intermediate of the gas-phase ligand exchange Rh(C2H4)2Cp + AlCl3 → Rh(C2H4)2Cl + AlCpCl2, total spin 0, having both the existing and the new bonds
functional: PBE0-D3(BJ)//ωB97X-D3(BJ)
remark: not checked against measurements
enthalpy minus the summed enthalpies of the isolated reactants, all at 298 K: -24.4 kJ/mol

gas-phase reaction Ga(NMe2) → GaH + MeN=CH2
functional: ωB97M(2)//PBE0-D3(BJ)
remark: not checked against measurements; the saddle lies below the separated products
enthalpy of activation at 298 K (one step): 155.0 kJ/mol